Calculated properties

Task: estimate the RPBE result for a (116) slab of Ga2Nb (space group No. 141).
Answer: H adsorption energy (RPBE) -0.23 eV, N adsorption energy (RPBE) -0.71 eV and difference in energy of adsorption (H minus N) at the GGA-RPBE level 0.48 eV